Calculated properties

We ran PBE on ZrTiSi4 (F222) and found that its maximum distance from Ti to its first-shell neighbors is 3.303 angstrom.
We ran PBE on TiPtSi2 (Pmn2_1) ((100)-plane biaxial strain: -3%) and found that its maximum distance from Ti to its first-shell neighbors is 3.034 angstrom and its ε⊥ (normal to the (100) plane) is 3.506 %.